| Compound | System | Functional | Remark | Result |
|---|---|---|---|---|
| free-standing (111) slab of monoclinic (P21/c) ZrO2 with 2 cation layers | with 4 H2O taken up on each face per 49 Å² cell | HSE06 on r2SCAN+rVV10 geometries | not checked against measurements; sensitive to the arrangement of H; the k-mesh can miss a band edge | electron affinity from the bulk CBM, averaged over both surfaces 1.95 eV |
| a free-standing (110) film of 7 cation layers cut from polar orthorhombic (Pca21) HfO2 | polar axis c, bare | r2SCAN+rVV10 | not checked against measurements; the k-mesh can miss a band edge | depth of the bulk conduction band minimum below the higher of the two surface vacuum levels 1.36 eV; bulk-based EA of the surface with the lower E_vac 1.24 eV |
| a free-standing (100) film of 6 cation layers cut from monoclinic (P21/c) Hf0.5Zr0.5O2 | Hf and Zr in alternate planes, with 2 × (O replaced by 2 F) on each face per 27 Å² cell | one-shot HSE06 on r2SCAN+rVV10 orbitals and geometries | not checked against measurements; the k-mesh can miss a band edge | electron affinity from the bulk CBM, averaged over both surfaces 2.92 eV |